When Zr3Ni3Al2Ga (Amm2) is calculated with MACE-MPA-0 (machine-learned potential), the Hill-averaged shear modulus G_H is 52.99 GPa, the Hill Young's modulus E_H is 140.6 GPa, the Poisson's ratio (Voigt–Reuss–Hill average) is 0.327, the isotropic aggregate V_P is 5.572 km/s, the transverse elastic wave velocity in the polycrystal is 2.826 km/s and the elastic-constant Debye temperature T_D is 374.7 K.
When MgSnH6 (R-3) is calculated with HSE06 hybrid DFT, the formation energy per atom is 0.20 eV/atom.
We ran r2SCAN meta-GGA on CdHg3S2Te2 (R3m) and found that its volume per atom is 30.6 Å^3/atom.
We ran DFT (PBEsol) on Sc4PAsSb2 (P2/m) and found that its formation energy per atom is -1.21 eV/atom.
When Mn5Ni (Pmmm) is calculated with MEAM (force field), the volume per atom is 12.3 Å^3/atom.
We ran rev-vdW-DF2 on Mo2ZrS3Te3 (P3m1) and found that its volume per atom is 22.6 Å^3/atom.
When Hf3Zr3GeSi2 (P-62m) (+1.5% biaxial strain in the (11-20) plane) is calculated with HSE06 hybrid DFT, the mean density of states in a window of roughly ±0.2 eV centred on E_F is 0.380 states/eV per atom, the energy relative to the unstrained structure is 7.042 meV per atom and the mean in-plane stress (negative in compression) is 3.663 GPa.
When MgBeZn2Se4 (C2) is calculated with r2SCAN meta-GGA, the volume per atom is 22.0 Å^3/atom.
We ran r2SCAN meta-GGA on TiNi2Ga (P4/mmm) (on the lattice of TiNi2Al) and found that its mean density of states in a window of roughly ±0.2 eV centred on E_F is 0.736 states/eV per atom and its ⟨v_F⟩ is 3.462 10⁵ m/s.
When TlI-type tin(II) sulfide (+0.8% uniaxial strain along [010]) is calculated with HSE06 hybrid DFT, the calculated bandgap is 0.58 eV. Experiment gives unstrained SnS (orthorhombic, Pnma) a band gap of 1.09 eV (300 K, direct).
When SnNbPt2Se8 (P2/m) is calculated with r2SCAN+rVV10, the density is 7.266 g/cm³, the mean nearest-neighbour distance is 2.551 Å, the unit-cell edge length a is 6.425 Å, the b is 3.702 Å, the unit cell dimension c is 11.85 Å and the conventional unit-cell parameter β is 90.33 degrees.
We ran PET-MAD-S 1.6 (machine-learned potential) on La6PAs5 (C2/m) and found that its formation energy per atom is -1.83 eV/atom.